First-principles data

Task: estimate the harmonic transition-state theory on r2SCAN+rVV10//rev-vdW-DF2 result for splitting of chemisorbed CH₃CCH into adsorbed CH₃CC and a hydrogen adatom on Si-terminated MoSi₂(112) with the tetragonal structure (remark: the same calculation in rev-vdW-DF2 missed its lab check on barriers; the surface itself rearranges).
Answer: log10 of the backward rate constant in s⁻¹ (300 °C, per site at unit coverages) 2.2

Task: estimate the harmonic transition-state theory on optB88-vdW//rev-vdW-DF2 result for SiH₃OC(CH₃)(CHC(CH₃)(O))* → SiH₃* + acac* on Mo(321) (acac: acetylacetonate) (remark: the same calculation in rev-vdW-DF2 missed its lab check on barriers; it probably has a faster way to split).
Answer: log10 of the backward rate constant in s⁻¹ (300 °C, per site at unit coverages) -0.6 and log10 of the reaction probability per collision from the gas (300 °C) 0.0

Q: What does harmonic transition-state theory on RPBE//rev-vdW-DF2 give for the reaction NH2* + O* → NH* + OH* on Al-terminated RuAl(100)?
A: The log10 of the backward rate constant in s⁻¹ (300 °C, per site at unit coverages) is 12.5.

Task: estimate the harmonic transition-state theory on RPBE//rev-vdW-DF2 result for SiH₃OCH₃(ads) → SiH₂OCH₃(ads) + H(ads) on Si-terminated NbSi₂(101̄2) (remark: the surface itself rearranges).
Answer: log10 of the backward rate constant in s⁻¹ (300 °C, per site at unit coverages) 8.7

Q: What does harmonic transition-state theory on r2SCAN+rVV10//rev-vdW-DF2 give for the reaction NH* → H* + N* on Co/Si-terminated CoSi(100) (remark: the same calculation in rev-vdW-DF2 missed its lab check on barriers; the energy of spin polarization is rev-vdW-DF2's; the slab's lower magnetic state isn't used)?
A: The log10 of the backward rate constant in s⁻¹ (300 °C, per site at unit coverages) is 5.6.

Q: What does harmonic transition-state theory on RPBE//rev-vdW-DF2 give for SiBr₄* → SiBr₃* + Br* on the Si-terminated C54-TiSi₂(111) surface?
A: The log10 of the backward rate constant in s⁻¹ (300 °C, per site at unit coverages) is 1.7 and the log10 of the reaction probability per collision from the gas (300 °C) is -11.9.

Task: estimate the harmonic transition-state theory on RPBE//rev-vdW-DF2 result for the dissociation of adsorbed CH₃CH(CH₃)CH₃ into adsorbed CH₃C(CH₃)CH₃ and H on Ru(101̄1).
Answer: log10 of the backward rate constant in s⁻¹ (300 °C, per site at unit coverages) 8.2 and log10 of the reaction probability per collision from the gas (300 °C) -13.2

Task: estimate the harmonic transition-state theory on r2SCAN+rVV10//rev-vdW-DF2 result for dissociation of adsorbed Br₂ into 2 Br adatoms on the Al-terminated Al₃Ti(110) surface (remark: the same calculation in rev-vdW-DF2 missed its lab check on barriers; no saddle, as the path falls straight to the products; a reactant or product has no intact minimum).
Answer: log10 of the backward rate constant in s⁻¹ (300 °C, per site at unit coverages) -8.7

Q: What does harmonic transition-state theory on optB88-vdW//rev-vdW-DF2 give for CHCHCHCHCH(ads) → CHCHCHCCH(ads) + H(ads) on NiSi(010) (Ni/Si termination, b < a < c) (remark: the same calculation in rev-vdW-DF2 missed its lab check on barriers)?
A: The log10 of the backward rate constant in s⁻¹ (300 °C, per site at unit coverages) is 3.1.

Q: What does harmonic transition-state theory on r2SCAN+rVV10//rev-vdW-DF2 give for the elementary step Al(CH₃)₃F* + * → Al(CH₃)₂F* + CH₃* on Rh(111) (remark: the same calculation in rev-vdW-DF2 missed its lab check on barriers; the path may not begin at the reactant's pose; DFT didn't follow the whole path; the slab's lower magnetic state isn't used)?
A: The log10 of the backward rate constant in s⁻¹ (300 °C, per site at unit coverages) is -3.1.

Task: estimate the harmonic transition-state theory on RPBE//rev-vdW-DF2 result for the reaction H2* → 2 H* on Ir(111) precovered with 9.7 O per nm² (1.03 nm² cell) (remark: the layer rearranges into a higher form than its reference, and a lower one may exist; the barrier may be too high, as the path starts above the reactants' lowest state; a stray imaginary mode, so a lower structure may lie near; the search may have missed a lower arrangement of the layer; DFT didn't follow the whole path).
Answer: log10 of the backward rate constant in s⁻¹ (300 °C, per site at unit coverages) 12.5

Task: estimate the harmonic transition-state theory on rev-vdW-DF2 result for scission of SiFI* into SiF* and I* on the (100) face of the δ phase of Ni₂Si terminated by Ni (axes b < a < c) (remark: this method missed its lab check on barriers; the saddle is mainly another motion than the bond's breaking).
Answer: log10 of the backward rate constant in s⁻¹ (300 °C, per site at unit coverages) 8.2

Q: What does harmonic transition-state theory on optB88-vdW//rev-vdW-DF2 give for the reaction AlH(CH₃)₂I* + Cu* → Al(CH₃)₂I* + CuH* on Al-terminated θ-CuAl₂(001) (remark: the same calculation in rev-vdW-DF2 missed its lab check on barriers; only an estimate, as no saddle converged)?
A: The log10 of the backward rate constant in s⁻¹ (300 °C, per site at unit coverages) is 3.1.

Q: What does harmonic transition-state theory on RPBE//rev-vdW-DF2 give for the reaction Ti(C2H5)Cl3* + H* → TiCl3* + C2H6* on Al-terminated γ-TiAl(110) (remark: may include the slab's own magnetism; a much lower path may exist)?
A: The log10 of the backward rate constant in s⁻¹ (300 °C, per site at unit coverages) is -1.6.

Q: What does harmonic transition-state theory on RPBE//rev-vdW-DF2 give for the reaction CH2NC* → CH2* + CN* on Mo/N-terminated β-Mo2N(001)?
A: The log10 of the backward rate constant in s⁻¹ (300 °C, per site at unit coverages) is 0.1.

Task: estimate the harmonic transition-state theory on RPBE//rev-vdW-DF2 result for the reaction Rh(CH3CH(CH2)CH3)(PF3)2* → Rh(CH3C(CH2)CH3)(PF3)2* + H* on Al/Rh-terminated RhAl(110) (remark: a bond is so stretched that an adsorbate may be little more than its pieces; further bonds break past the saddle).
Answer: log10 of the backward rate constant in s⁻¹ (300 °C, per site at unit coverages) 4.3

Q: What does harmonic transition-state theory on RPBE//rev-vdW-DF2 give for the reaction SiCl3N(CH3)2* → SiCl2N(CH3)2* + Cl* on Co/Si-terminated CoSi2(110)?
A: The log10 of the backward rate constant in s⁻¹ (300 °C, per site at unit coverages) is 0.7 and the log10 of the reaction probability per collision from the gas (300 °C) is -17.4.

Q: What does harmonic transition-state theory on rev-vdW-DF2 give for the dissociation of adsorbed CCC to adsorbed C2 and C on the Si termination of PtSi(011) (cell with b < a < c) (remark: this method missed its lab check on barriers; the barrier may be too low, as DFT didn't follow the whole path)?
A: The log10 of the backward rate constant in s⁻¹ (300 °C, per site at unit coverages) is 5.7.

Q: What does harmonic transition-state theory on RPBE//rev-vdW-DF2 give for Ta(CH₃)₂* + H* → Ta(CH₃)* + CH₄* on Al-terminated Al₃Ta(110)?
A: The log10 of the backward rate constant in s⁻¹ (300 °C, per site at unit coverages) is 2.8.

Q: What does harmonic transition-state theory on rev-vdW-DF2 give for the reaction CHOH* → CH* + OH* on Si-terminated TaSi2(10-12) (remark: this method missed its lab check on barriers)?
A: The log10 of the backward rate constant in s⁻¹ (300 °C, per site at unit coverages) is -6.4.

Q: What does harmonic transition-state theory on rev-vdW-DF2 give for Si₃H₈* + F* → SiH₃SiH₂SiH₂* + HF* on Si-terminated Mo₅Si₃(110) (remark: this method missed its lab check on barriers; a bond is so stretched that an adsorbate may be little more than its pieces; only an estimate, as no saddle converged; a reactant or product has no intact minimum)?
A: The log10 of the backward rate constant in s⁻¹ (300 °C, per site at unit coverages) is 12.2.

Q: What does harmonic transition-state theory on optB88-vdW//rev-vdW-DF2 give for the reaction Co(tmeda)Cl* → CoCl* + tmeda* on Al/Co-terminated CoAl(110) (tmeda: tetramethylethylenediamine) (remark: the same calculation in rev-vdW-DF2 missed its lab check on barriers; the program warned about an electronic state; only an estimate, as no saddle converged)?
A: The log10 of the backward rate constant in s⁻¹ (300 °C, per site at unit coverages) is 8.4.

Q: What does harmonic transition-state theory on optB88-vdW//rev-vdW-DF2 give for HCHO* dissociation into CH₂* + O* on ScSi(010) (Sc/Si termination, c < a < b setting) (remark: the same calculation in rev-vdW-DF2 missed its lab check on barriers; the program warned about an electronic state)?
A: The log10 of the backward rate constant in s⁻¹ (300 °C, per site at unit coverages) is -2.7.